Task: estimate the DFT-PBEsol result for Mo3Al2C (P4132).
Answer: ΔEf -0.2 eV per atom

Q: What does r²SCAN, at 300 K with vibrations give for La₂InTe (Cmcm, no. 63)?
A: The vibrationally corrected r²SCAN volume at room temperature is 34.22 A^3/atom.

Q: What does r²SCAN+rVV10 give for TiSe3 (P21/m)?
A: The ρ_calc is 5.42 g cm⁻³, the E_compound − E_competing phases is 13 meV per atom and the E_coh per atom is 4.21 eV per atom.

Task: estimate the Boltzmann equation in r²SCAN, with C's mass set to 1 result for Zr₃PtC (Cmcm, no. 63) (temperature: 300, mass of: C, mass: 1.0).
Answer: average frequency-normalised phonon broadening at room temperature from Boltzmann transport in r2SCAN with a modified mass for one element 0.93 %, coherence fraction κC/(κP + κC) at room temperature from r2SCAN BTE calculations with one element's mass modified 1.98 %, relative weight of four-phonon processes in the scattering of heat-conducting phonons at room temperature after changing the mass of one atomic species (r2SCAN Boltzmann transport) 3.5 % and phonon MFP at 50% κL accumulation at room temperature from the r2SCAN BTE with the atomic mass of one element modified 61.9 nm